First-principles data

- gaseous Ta(NMe2)3, name: tris(dimethylamido)tantalum: binary-encounter-Bethe (BEB) theory on G0W0 levels//ωB97X-D3(BJ) (remark: not checked against measurements) total electron ionization cross section at 8 eV 2.39 Å², total electron ionization cross section at 10 eV 4.21 Å², total electron ionization cross section at 12 eV 6.10 Å², total electron ionization cross section at 15 eV 9.45 Å², total electron ionization cross section at 20 eV 16.4 Å², total electron ionization cross section at 30 eV 26.0 Å²